counterpoise-corrected MP2/CBS with CCSD(T) correction for pairs and strains predicts that simulated (HF)2(H2S) has a binding energy per molecule of 16.6 kJ/mol.
counterpoise-corrected MP2/CBS with CCSD(T) correction for pairs and strains predicts that (HF)3(HBr)(CH3SH) has a binding energy per molecule of 23.0 kJ/mol.
counterpoise-corrected MP2/CBS with CCSD(T) correction for pairs and strains gives simulated (HF)2(HCl)2(HBr) a binding energy per molecule of 15.3 kJ/mol.
PySCF (PBE-D3) predicts that simulated (HF)(H2O)(CH3OH) has a binding energy per molecule of 30.9 kJ/mol, a relative many-body contribution to the interaction energy of 18.1 % and a minimum energy to detach one molecule from the cluster of 54.2 kJ/mol.
PySCF (B3LYP-D4) predicts that simulated (HF)(HCl)3(H2O) has a binding energy per molecule of 23.3 kJ/mol, a relative many-body contribution to the interaction energy of 33.3 % and a largest increase in H–F bond length of 5.66 pm.